Simulation summary

EAM (force field) run on ZrTaPt8 [Cmmm] finished: Hill-averaged shear modulus GH = 25.49 GPa, VRH Young's modulus = 73.14 GPa, Poisson's ratio (Hill) = 0.435, polycrystalline longitudinal sound velocity = 3.430 km s⁻¹, transverse sound velocity vt of the polycrystalline aggregate = 1.165 km s⁻¹, Debye temperature ΘD from the average sound velocity = 155.9 K
MACE-MPA-0 (machine-learned potential) run on tetragonal CdPb4Te5 [I4/mmm] finished: Hill-averaged shear modulus GH = 19.14 GPa, VRH Young's modulus = 49.15 GPa, c11 = 60.74 GPa, c12 = 34.27 GPa, c13 = 16.74 GPa, c33 = 85.00 GPa
HSE06 run on rhombohedral ordered Mg0.5Cd0.5MnTe2 [R3m] (remark: not the ground state) finished: Hill-averaged shear modulus GH = 13.58 GPa, VRH Young's modulus = 36.54 GPa, c11 = 61.71 GPa, c12 = 30.84 GPa, c13 = 26.57 GPa, c33 = 62.58 GPa
MACE-MPA-0 (machine-learned potential) run on Mg7Tl [P-6m2] finished: Hill-averaged shear modulus GH = 15.70 GPa, VRH Young's modulus = 40.93 GPa, c11 = 55.20 GPa, c12 = 25.28 GPa, c13 = 22.39 GPa, c33 = 61.30 GPa
PET-OMat-S (machine-learned potential) run on tetragonal CaCoNiSn2 [I-4m2] finished: Hill-averaged shear modulus GH = 8.72 GPa, VRH Young's modulus = 25.05 GPa, c11 = 89.13 GPa, c12 = 37.74 GPa, c13 = 66.18 GPa, c33 = 106.7 GPa
PBEsol run on cubic gallium(III) phosphide (GaP) [Pa-3], lattice parameters set to GaAs values finished: Hill-averaged shear modulus GH = 46.50 GPa, VRH Young's modulus = 103.0 GPa, c11 = 106.8 GPa, c12 = 12.11 GPa, c44 = 45.93 GPa, Poisson's ratio (Hill) = 0.107; vs expt.: unstrained GaP (F-43m): Young's modulus = 140 GPa, Poisson's ratio = 0.31 (single crystal); unstrained GaP (zincblende, F-43m): shear modulus = 58 GPa (isotropic polycrystal average)
PET-OMat-S (machine-learned potential) run on monoclinic Au8Mg3 [C2/m] finished: Hill-averaged shear modulus GH = 29.60 GPa, VRH Young's modulus = 81.31 GPa, Poisson's ratio (Hill) = 0.373, polycrystalline longitudinal sound velocity = 3.235 km s⁻¹, transverse sound velocity vt of the polycrystalline aggregate = 1.454 km s⁻¹, Debye temperature ΘD from the average sound velocity = 187.1 K
MACE-MPA-0 (machine-learned potential) run on tetragonal CaMnAl6 [P4/mmm] (remark: doubtful: it relaxed to a cell whose proportions differ from the given one's by over 8%) finished: Hill-averaged shear modulus GH = 32.94 GPa, VRH Young's modulus = 85.55 GPa, c11 = 105.9 GPa, c12 = 45.10 GPa, c13 = 56.53 GPa, c33 = 110.5 GPa